Simulation summary

MACE-MPA-0+D3(BJ) (machine-learned potential) run on VBi₂SbO₈ [I-4, tetragonal] (remark: doubtful: the cell and its end members may not have kept one structure) finished: E_mix (ref. BiVO₄ and BiSbO₄, both I41/a) = 7.760 meV/atom